Calculations on an O atom (bonded to 3 Ga; 2.66 Å from the defect) at interstitial H (charge -1; as H on metal; nearest metals Ga at 1.6 Å, Ga at 2.3 Å, Ga at 2.4 Å, Ga at 2.9 Å and In at 3.2 Å) in indium gallium oxide (amorphous, 1 In per 5 Ga) with HSE06 on r2SCAN geometries (remark: such values missed their lab check; a learned potential made the glass; usually not the lowest form at this charge) yield an oxygen-17 quadrupolar coupling C_Q of 7.40 MHz.
Calculations on an O atom (bonded to 2 In and 2 Ga; to 1 In and 2 Ga without the defect; 2.94 Å from the defect) at interstitial H (charge -1; as H on metal; nearest metals In at 1.7 Å, In at 3.0 Å, Ga at 3.1 Å, Ga at 3.3 Å and Ga at 3.6 Å) in amorphous 2:3:1 indium-gallium-zinc oxide with LAK on r2SCAN geometries (remark: such values missed their lab check; a learned potential made the glass; usually not the lowest form at this charge; the sign means little, as η is near 1) yield an oxygen-17 quadrupolar coupling C_Q of 2.84 MHz.